At the rev-vdW-DF2 level, substitutional As at a lattice site 2.3 Å below the stepped Mo(321) surface shows a perpendicular height of arsenic measured from the outermost atoms of the clean surface of -2.38 Å, a shift of As from its lattice site of 0.07 Å, an As–Mo nearest-neighbour distance of 2.60 Å, a Bader charge on As of -0.57 e and a greatest distance moved by a host atom of 0.12 Å.